Simulation summary

According to r2SCAN ΔSCF on r2SCAN+rVV10 geometries, a Cl atom (bonded to Si; accepting an H bond from O; one of 3 alike) of intact adsorbed SiCl4 on amorphous InGaZnO₄ bearing 6.9 OH groups per square nanometer (adsorbed at an areal density of 0.86/nm²) (remark: its lab check passed, but had no case like this; one small patch, and a learned potential made the glass; the surface is metastable, as it has a lower form; at best metastable, as a reacted form is lower) has a Cl 2p3/2 binding energy (referenced to the vacuum level of the adsorbate-free surface, calibrated to one measured line) of 203.72 eV.
According to r2SCAN, cubic ScRu₃C in Pm-3m (r²SCAN geometry) has an areal ballistic conductance for transport normal to the (001) plane of 0.615 ×10¹⁵ S/m², an areal ballistic conductance for transport normal to the (110) plane of 0.556 ×10¹⁵ S/m² and an areal ballistic conductance for transport normal to the (111) plane of 0.560 ×10¹⁵ S/m².
At the PBEsol on HSE06 geometries level, a vacancy of C next to interstitial H in C in Fd-3m (charge -1, spin 1, about C3v symmetry, nucleus: C with 4 C at 1.54 to 1.55 Å, 2.44 Å from the atom with the most spin, mean of 6 alike) shows an A_iso(¹³C) of 13.7 MHz, an anisotropic ¹³C HFC A_aniso (A∥ = A_iso + 2A_aniso) of 1.98 MHz and a spin-up minus spin-down electron count in the atom's Voronoi cell of 0.031 electrons.
According to r2SCAN-D4//ωB97X-D3(BJ), the gas-phase dissociative ionization e⁻ + SnCp(OH) → SnCp⁺ + OH + 2 e⁻ (remark: not checked against measurements) has a thermodynamic threshold (T = 0 K) of 9.18 eV.
According to r2SCAN-D4//ωB97X-D3(BJ), the formation of Cu(SiH₂Cl)Cl₂ from CuCl and SiH₂Cl₂ by gas-phase oxidative addition (remark: the same calculation in ωB97M-V missed its lab check on activation energies) has an activation enthalpy at 298 K relative to the separated reactants on the triplet surface of 177.1 kJ mol⁻¹.
At the RPBE on rescaled r2SCAN geometries level, a F interstitial defect in cubic IrAl in Pm-3m (HF/H₂ atmosphere at 1 bar per gas, in the absence of compound formation) (remark: not checked against measurements; the real crystal is probably full of vacancies, unlike this ideal one) shows a log10 of the equilibrium concentration of dissolved F in atoms per host atom at 100 °C of -68.0, a log10 of the equilibrium concentration of dissolved F in atoms per host atom at 400 °C of -39.5 and a log10 of the equilibrium concentration of dissolved F in atoms per host atom at 800 °C of -26.2.
According to unimolecular rate theory on r2SCAN-D4//PBE0-D3(BJ), gaseous Ta((CH3)3CN)(N(CH3)2)3 (10 Pa in 100 Pa of N2) (remark: the same calculation in ωB97M-V missed its lab check on main-group rates) has a log10(k_tot/s⁻¹) for one-step unimolecular decomposition at 100 °C of -12.8, a log10(k_tot/s⁻¹) for one-step unimolecular decomposition at 200 °C of -7.3, a log10(k_tot/s⁻¹) for one-step unimolecular decomposition at 300 °C of -3.5, a log10(k_tot/s⁻¹) for one-step unimolecular decomposition at 400 °C of -0.3 and a T_dec (total one-step unimolecular decomposition rate = 0.01 s⁻¹) of 345 °C.
At the HSE06 ΔSCF on r2SCAN+rVV10 geometries level, a C atom (in C4H13N2OSn; bonded to 3 H and N; one of 4 alike) of the adsorbed product of the step O-Sn(NMe2)3* + H2O → O-Sn(NMe2)2(OH)* + HNMe2 (earlier: Sn(NMe2)4 binds at O-H and loses NMe2 as HNMe2) on α-cristobalite SiO₂(101) with 4.9 Q³ silanols/nm² (adsorbed at an areal density of 0.61/nm²) (remark: not checked against measurements; the product may have lower forms) shows a C 1s core-electron binding energy shift (ΔCEBE) relative to C attached to 3 H and one N in gaseous Sn(N(CH3)2)4 of 0.27 eV.
At the r2SCAN on r2SCAN+rVV10 geometries level, a C atom (bonded to O and 2 C) of intact adsorbed hexafluoroacetylacetone (enol) on Ru(0001), with a quarter layer of O in hcp hollows (2×2) (coverage 0.99 per nm²) shows an initial-state Bader charge of C (no core hole) of 0.58 e, a C Bader charge (core-hole state, incl. hole charge) of -0.50 e and a change in adsorbate Bader electron population from the ground state to the core-hole state (overestimates electron transfer) of 0.80.
According to PBE0-D3(BJ)//ωB97X-D3(BJ), the gas-phase abstraction Ru(cymene)(chd) + H → Ru(cyclo[CH2CHCHCHCHCH])(cymene) + H2 (chd: 1,3-cyclohexadiene, cymene: p-cymene) (remark: the same calculation in ωB97M-V missed its lab check on transition metals' reaction enthalpies) has an enthalpy change from reactants to products at 298 K of -66.9 kJ mol⁻¹.
At the transition-state theory on optB88-vdW//r2SCAN+rVV10 level, the reaction C3H4F3S* → C3H3F3 + S* + H* at a full inhibitor layer of CF3C2H4SH (bound by CF3C2H4SH + NH2* → C3H4SF3* + NH3; 3.4 per nm²) on a-Si₃N₄ slab terminated by NH₂ (4.3 nm⁻²) and NH (4.3 nm⁻²) (1.16 nm² supercell) (remark: r2SCAN+rVV10 missed its lab check on layers' densities and losses; its edge-sharing tetrahedra may be unusually reactive; one patch of a glass that a learned potential made; the slab has a lower form) shows an Arrhenius Ea,fwd at 250 °C of 1.75 eV, a decadic logarithm of the rate constant for the forward step in s⁻¹ at 250 °C of -3.9, a log10 of the back-reaction rate constant in s⁻¹ at 250 °C of 3.9, an Arrhenius-form activation energy for release of the gaseous product from the surface at 250 °C of 0.49 eV and a log10(k_des/s⁻¹) of the gaseous product at 250 °C of 11.4.
According to one-shot HSE06 on r2SCAN+rVV10 orbitals and geometries, a free-standing (001) film of 6 cation layers cut from polar orthorhombic (Pca21) ZrO2 (polar axis c, with 2 HCl taken up on each face per 27 Å² cell, faces named by its polarization as cut) (remark: not checked against measurements; the film left that phase as it relaxed, and what it became depends on the search; rough, as the bare film leaves this phase) has an integral adsorption energy per HCl, starting from the uncovered film (negative for exothermic uptake) of -1.293 eV.
According to scalar-relativistic r2SCAN, a free pair of neutral sulfur and iodine atoms (most stable electronic state found, E = 0 for the dissociated atoms) (remark: not checked against measurements) has an interaction energy at a separation of 0.6 Å of 917.5 eV, an interaction energy at a separation of 0.7 Å of 552.6 eV, an interaction energy at a separation of 0.8 Å of 345.7 eV, an interaction energy at a separation of 0.9 Å of 227.1 eV, an interaction energy at a separation of 1 Å of 153.7 eV and an interaction energy at a separation of 1.1 Å of 105.1 eV.
According to rev-vdW-DF2, one Mg-for-Si substitution 4.5 Å deep in IrSi(011) with Si termination (crystal axes b, a, c in order of increasing length) (remark: a whole plane shifted sideways, so it may depend on the slab's size) has a z(Mg) − z(top atoms of clean surface) of -4.50 Å, a Mg offset from the lattice site of 0.46 Å, a shortest Mg–Ir distance of 2.55 Å, a shortest Mg–Si distance of 2.82 Å, a net Bader charge of Mg of 1.50 e and a maximum displacement of the host atoms of 0.58 Å.
At the r2SCAN+rVV10 level, aniline adsorbed on Si(100)-(2×1), with one NH2 and one H on each dimer, and every NH2 on the same side of the row (molecularly adsorbed at 0.85 per nm²) shows a shortest H-bond donated by the adsorbate (N–H···N, H···acceptor distance) of 2.32 Å and a largest-magnitude change in C-N bond length on adsorption (signed) of -0.011 Å.
At the r2SCAN with semicore states level, an O atom (bonded to 1 In, 1 Ga and 2 Zn at 1.93 to 2.12 Å) in amorphous mixed oxide of indium, gallium and zinc in the atomic proportions 1:3:6 (pristine, quenched model 4) (remark: such values missed their lab check; a learned potential made the glass) shows a C_Q(¹⁷O) of -1.71 MHz.
According to HSE06 on r2SCAN geometries, an O atom (bonded to 4 In; 3.70 Å from the defect) at interstitial H (charge -1; as H on metal; nearest metals Zn at 1.6 Å, In at 2.0 Å, Zn at 2.8 Å, Zn at 3.5 Å and Zn at 3.6 Å) in amorphous mixed oxide of indium, gallium and zinc in the atomic proportions 2:1:2 (remark: such values missed their lab check; a learned potential made the glass; usually not the lowest form at this charge) has a C_Q(¹⁷O) of -2.76 MHz.
At the HSE06 level, N_S point defect in suspended monolayer 1T-PtS₂ shows an equilibrium charge state at midgap of 0.00 e, an upper end of the range of stable charges of 0.00 e and a minimum stable charge state of -1 e.
According to transition-state theory on ωB97M-V//r2SCAN+rVV10, the reaction Ru(tmm)(CO)3 → Ru(tmm)(CO)2* + CO (Ru(tmm)(CO)3 = tricarbonyl(trimethylenemethane)ruthenium) at a full inhibitor layer of aniline (bound by aniline + OH* → C6H6N* + H2O; 4.2 per nm²), less one molecule per cell, on amorphous HfO₂ surface bearing 6.7 OH groups per nm² (1.19 nm² surface unit cell, gas-phase pressure of 10 Pa) (remark: not checked against measurements; from a constrained structure, not a true saddle; one patch of a glass that a learned potential made; with estimated vibrations) has an Arrhenius activation energy of the surface reaction starting from the adsorbed state at 250 °C of 2.13 eV, a log10 of the first-order rate constant for reaction of the adsorbed species, in s⁻¹, at 250 °C of -7.3 and a decadic logarithm of the reaction probability per incident molecule at 250 °C of -19.3.
According to harmonic transition-state theory on RPBE//rev-vdW-DF2, breakdown of Hf(NH₂)Cl₃ already adsorbed on Hf/N-terminated HfN(100) into HfCl₃* and NH₂* (remark: the program warned about an electronic state) has a log10 of the forward rate constant in s⁻¹ at 200 °C of -3.4, a log10 of the forward rate constant in s⁻¹ at 300 °C of -0.5, a log10 of the forward rate constant in s⁻¹ at 400 °C of 1.5 and a log10 of the site-normalized backward rate constant in s⁻¹ at unit coverages, 300 °C of 10.6.
According to HSE06 on r2SCAN geometries, an O atom (bonded to 4 Zn; 3.37 Å from the defect) at an O vacancy holding one H (charge -1; as H on metal; the missing O was bonded to 1 In, 1 Ga and 1 Zn; nearest metals Zn at 1.8 Å, In at 1.8 Å, In at 2.8 Å, In at 2.9 Å and Ga at 3.1 Å) in amorphous In-Ga-Zn oxide (In:Ga:Zn = 4:2:3) (remark: such values missed their lab check; a learned potential made the glass; metals trap two of the electrons, and in HSE06 such forms are almost never as stable as charge +1) has a C_Q(¹⁷O) of -3.15 MHz.
At the r2SCAN with half a core hole level, an O atom (neighbours Zn at 2.12 Å (which has 4 O), In at 2.13 Å (5 O), In at 2.16 Å (5 O), Zn at 2.17 Å (5 O); 2.27 Å from the defect) at an O vacancy (charge +2; the missing O was bonded to 1 In and 3 Zn; nearest metals Zn at 2.0 Å, In at 2.3 Å, Zn at 2.4 Å, Zn at 2.5 Å and In at 3.6 Å) in amorphous mixed oxide of indium, gallium and zinc in the atomic proportions 5:1:6 (smeared by 1 eV, energy axis anchored to the peak position measured for ZnO) (remark: not checked against measurements; a learned potential made the glass) shows an O K-edge XAS peak cross-section (1st of 5 peaks) of 0.99 Mb, a σ_abs at O K-edge peak 2 of 5 of 0.91 Mb, an O K-edge absorption cross section at the 3rd of 5 peaks of 0.79 Mb, a maximum cross-section of the 4th of 5 peaks in the O K-edge absorption spectrum of 0.48 Mb and a maximum cross-section of the 5th of 5 peaks in the O K-edge absorption spectrum of 0.43 Mb.
According to rev-vdW-DF2//r2SCAN+rVV10, the reaction [C2H3O2]* + MoCp2H2 → H* + [C2H3O2]MoH(C5H5)2* (MoCp2H2 = bis(cyclopentadienyl)dihydridomolybdenum) at a full inhibitor layer of acetic acid (bound by AcOH + OH* → C2H3O2* + H2O; 5.4 per nm²) on amorphous Al2O3 with 7.2 OH per nm² (1.11 nm² cell) (remark: not checked against measurements; a higher saddle may lie on the way; an unconfirmed saddle; one patch of a glass that a learned potential made; other bonds change too; the reference layer relaxed to a lower form; the slab has a lower form) has a transition-state energy referenced to the reactants at infinite separation of 2.90 eV and an Ea from the adsorbed state of 3.44 eV.
According to CCSD(T)//PBE0-D3(BJ), the gas-phase reaction In(OiPr)3 + H2O → In(OH)(OiPr)2 + iPrOH (remark: not checked against measurements) has a reaction enthalpy change, ΔH_rxn (298 K) of 10.1 kJ mol⁻¹.